Simulation summary

When nickel interstitial embedded in the layer of an unsupported 2H-MoSe₂ monolayer is calculated with HSE06 (remark: the same atoms are lower as another defect; such sites, shapes and spins missed their lab check), the N_↑ − N_↓ (q = -1) is 1 μB, the distance from Ni to the nearest Se atom, charge state q = -1 is 2.23 angstrom and the Bader charge of Ni for the defect in charge state -1 is -0.07 e.
When tungsten on the indium site with added hydrogen near the interface of a-Al₂O₃ on a-In₃GaZn₂O₈ (z = 6.5 Å into amorphous In₃GaZn₂O₈, with z = 0 at interface 1) is calculated with HSE06 (remark: one site in one model), the M_tot (spin) for charge state +4 is 0.00 μB.